{"formula": "RhHg2", "sg": "P4/mmm", "case": "neutral mercury-on-rhodium antisite defect, 24-site supercell", "xc": "DFT (r2SCAN)", "average outward displacement of the defect's nearest neighbors [Å]": 0.058, "largest host-atom relaxation distance [Å]": 0.083}
{"formula": "Sc5AsSe4", "sg": "Immm", "xc": "DFT (PBEsol)", "electronic density of states near the Fermi level (within about 0.2 eV) [states/eV per atom]": 0.514, "Voigt–Reuss–Hill shear modulus [GPa]": 47.71, "VRH Young's modulus [GPa]": 121.8, "VRH Poisson's ratio": 0.277, "polycrystalline longitudinal elastic wave velocity vl [km s⁻¹]": 5.453, "polycrystalline transverse sound velocity [km s⁻¹]": 3.030}
{"formula": "YIn6GaN8", "sg": "P-42m", "case": "mercury on the indium site (site 3 of 3), 1 in every 12 substituted", "xc": "DFT (r2SCAN)", "ΔE_sub [eV]": 3.46}
{"formula": "ordered GeS0.125Se0.375Te0.5", "sg": "Pm", "case": "bismuth on the tellurium site (site 4 of 4), 1 in every 8 substituted", "xc": "OFR2", "calculated largest gap near EF [eV]": 0.379, "calculated E_gap (HOMO-LUMO) [eV]": 0.000}
{"formula": "CoVO4", "sg": "Cmcm", "case": "(100) slab, 8.1 Å thick film", "xc": "r2SCAN+rVV10", "remark": "doubtful", "surface formation energy [J/m²]": 2.55}
{"formula": "ZnRhF6", "sg": "R-3", "xc": "hybrid DFT (HSE06)", "magnetic moment [Bohr magnetons per atom]": 0.12}
{"formula": "ZrTe2 (zirconium ditelluride)", "sg": "P63mc", "case": "antimony on the tellurium site (site 2 of 2), 1 in every 16 substituted", "xc": "TASK", "remark": "doubtful: the average over energy may be far from the value at the Fermi level itself, and can even change the other way", "electronic density of states near the Fermi level (within about 0.4 eV) [states/eV per atom]": 0.206}
{"formula": "Ta2WV3C6", "sg": "C2/m", "case": "neutral V vacancy (site 1 of 2), 24-atom cell, from the pure elements", "xc": "mBEEF", "remark": "doubtful: it includes the strain energy of another functional's geometry", "defect formation energy [eV]": 4.14}